{"formula": "a-InGaO (In:Ga = 3:1)", "case": "O atom (bonded to 3 In and 1 Ga; 3.78 Å from the defect) at an O vacancy holding two H (charge 0; as two H on metals; the missing O was bonded to 3 In and 1 Ga; nearest metals In at 2.1 Å, Ga at 2.2 Å, In at 2.3 Å, In at 2.4 Å and In at 3.3 Å)", "xc": "DFT (r2SCAN)", "remark": "not checked against measurements; a learned potential made the glass; with the core hole its sign may differ", "O 1s BE shift (initial state only) vs. mean O BE of the defect-free film [eV]": -0.15, "initial-state oxygen 1s core-electron binding energy minus that of the same atom without the defect [eV]": -0.04}
{"formula": "β-gallium sesquioxide", "sg": "No. 12", "case": "Ga-site Co, charge 0, on the Ga site with 6 O at 1.94 to 2.07 Å, atom: Ga with 4 O at 1.84 to 1.88 Å, 3.4 Å from the defect", "xc": "HSE06 ΔSCF on r2SCAN geometries", "remark": "such values missed their lab check, which had only other elements; the ground state's spin is unsure", "Ga 2p core-level shift relative to the same site in the perfect crystal [eV]": 0.02, "Ga 2p XPS chemical shift vs. the mean of all gallium sites in the defect-free crystal [eV]": 0.07}
{"formula": "short-circuited Ir(111)/Pca2_1-ZrO2(001)/Ir(111) heterostructure", "case": "8 cation planes thick, fcc Ir strained to fit the film, abrupt single-domain model, polarization counted from cubic fluorite", "xc": "PBEsol on r2SCAN+rVV10 geometries", "remark": "the same calculation in r2SCAN+rVV10 missed its lab check; the electrode is strained by up to 6.2%; includes any change in the interface's bonding", "electron barrier change ΔΦ_n upon polarization switching (away from the electrode minus toward it) [eV]": 0.00}
{"formula": "the first transition state in the aqueous oxidation of the Si-Ge bond of Si(OH)-Ge at a corner of a ten-atom cage cut from silicon and capped with H, as on a (111) face, with Si elsewhere (a cluster model of SiGe) by HO2⁻", "case": "3 further explicit waters, etchant at 1 mol/L, multistep oxidation; at this point: Si-O forms", "xc": "ωB97M-V/SMD//B3LYP-D4", "WBI(Si–Ge_leaving)": 0.88, "IAO atomic charge at the Si centre [e]": 0.63, "IAO charge q(Ge) of the leaving atom [e]": 0.01, "Wiberg index of the developing Si···O bond": 0.11}
{"formula": "cubic carbon", "sg": "No. 227", "case": "substitutional Pd impurity, charge -2, spin 1, about C3v symmetry, nucleus: Pd with 12 C at 1.88 to 2.56 Å, part of the defect and with the most spin", "xc": "hybrid DFT (HSE06)", "remark": "transition-metal guests' couplings missed their lab check; the orbital term is left out, and may be large", "axial term (A∥ − a)/2 of the hyperfine interaction with the palladium-105 nucleus [MHz]": 21.0}
{"formula": "hydroxylated α-Al2O3(0001) (15.3 bridging OH/nm²)", "case": "O atom (in C10H14IrO4; bonded to C; accepting 2 H bonds from O) of the adsorbed product of the step O-H* + Ir(acac)3 → O-Ir(acac)2* + Hacac, coverage 0.73 per nm²", "xc": "HSE06 ΔSCF on r2SCAN+rVV10 geometries", "remark": "its lab check passed, but had no case like this; the product may have lower forms", "O 1s chemical shift referenced to the substrate's own O 1s line [eV]": 0.26}
{"formula": "fluorinated monoclinic HfO2(-111), with 18.3 F per nm², after adding 3.1 HF per nm²", "case": "one impact of a neutral 25 eV Ar atom, incident along the normal, aimed at a point 0.1 Å from the highest Hf atom, on a line that passes 0.82 Å from F 1.7 Å above the top and 0.10 Å from Hf at the top, slab at 0 K, at the moment of the greatest force on the projectile", "xc": "DFT (r2SCAN)", "remark": "not checked against measurements; one trajectory, not a mean", "system potential energy measured from that of the unperturbed target and the free projectile [eV]": 6.99}
{"formula": "gas-phase reaction Mo((CH3)3CN)2(N(CH3)2)2 + SiH3OH → Mo((CH3)3CNH)((CH3)3CN)(N(CH3)2)2(OSiH3)", "case": "second reactant: a molecular model of a lone silanol, in its smallest model; surface modeled: silica", "xc": "transition-state theory with Eckart tunneling on r2SCAN-D4//ωB97X-D3(BJ)", "remark": "not checked against measurements", "log10 of the high-pressure-limit rate constant (cm³ molecule⁻¹ s⁻¹) at 100 °C": -16.7, "log10 of the high-pressure-limit rate constant (cm³ molecule⁻¹ s⁻¹) at 200 °C": -16.5, "log10 of the high-pressure-limit rate constant (cm³ molecule⁻¹ s⁻¹) at 300 °C": -16.4, "log10 of the high-pressure-limit rate constant (cm³ molecule⁻¹ s⁻¹) at 400 °C": -16.3}